With DD-r²SCAN, we obtain for an As_N center in wurtzite aluminum nitride [P6_3mc] (total magnetization (μB): 2 for q = +2, 1 for q = +1) (remark: the spin is unsure; such values missed their lab check) a vertical photoluminescence energy for electron capture at charge +2 of 4.88 eV, an E_abs for electron photoemission to the conduction band from q = +1 (vertical) of 6.29 eV, an Eem for hole capture at q = +1 (vertical, if radiative) of 0.36 eV and an E_abs for hole photoemission to the valence band from q = +2 (vertical) of 1.77 eV.
With HSE06, we obtain for Bi on La's site in hexagonal La2O3 [P-3m1] (net spin 0 μB at charge +2 and 1 μB at charge +1) (remark: one charge is never the lowest (negative U); such energies were too low in their lab check) a vertical photoluminescence energy for electron capture at charge +2 of 1.82 eV.
With DD-r²SCAN, we obtain for Ba on Zr's site in monoclinic ZrO2 [P21/c] (net spin 2 μB at charge +2 and 1 μB at charge +1) (remark: the same atoms are lower as another defect; such values missed their lab check) a vertical photoluminescence energy for electron capture at charge +2 of 3.56 eV.
With HSE06, we obtain for In on Hf's site next to interstitial H in monoclinic HfO2 [P21/c] (net spin 1 μB at charge -1 and 0 μB at charge -2, in a metastable form at charge -2) (remark: one charge is never the lowest (negative U); a lower electronic state was found; the pair isn't bound at some charges; one charge would lose its carrier to a band; the host also self-traps holes; such energies were too low in their lab check) an Eem for hole capture at q = -2 (vertical, if radiative) of 4.98 eV.
Calculations on the Al_Si–H_i pair in 4H-silicon carbide [P6_3mc] (Si(k) site, total magnetization 1 μ_B (q = -1) and 0 μ_B (q = -2)) with DD-r²SCAN (remark: one charge is never the lowest (negative U); the pair isn't bound at some charges; such values missed their lab check) yield a vertical photoluminescence energy for electron capture at charge -1 of 0.91 eV, an E_abs for electron photoemission to the conduction band from q = -2 (vertical) of 2.43 eV, an Eem for hole capture at q = -2 (vertical, if radiative) of 1.07 eV and an E_abs for hole photoemission to the valence band from q = -1 (vertical) of 2.59 eV.
With DD-r²SCAN, we obtain for the Sc_Ga–N_i pair in hexagonal gallium nitride (total magnetization (μB): 1 for q = +2, 2 for q = +1) (remark: such values missed their lab check) a vertical photoluminescence energy for electron capture at charge +2 of 1.44 eV and an E_abs for hole photoemission to the valence band from q = +2 (vertical) of 2.25 eV.